First-principles data

| Crystal | Symmetry | System | Functional | Result |
|---|---|---|---|---|
| ZrTa3Pt2Ge4 | P1 | P1 order with 44% unlike pairs | r2SCAN meta-GGA | volume 16.8 Å³/atom |
| Ag2Cu4Al | R3m | - | HSE06 hybrid DFT | calculated band gap 0.00 eV |